Computed values

Compound, Space group, System, Method, Remark, Formation energy [eV]
tetragonal GaAlPSb, No. 115, "neutral aluminum on the gallium site (Al(Ga)), 32-atom cell, from the pure elements", HSE06, doubtful: it includes the strain energy of another functional's geometry, -0.3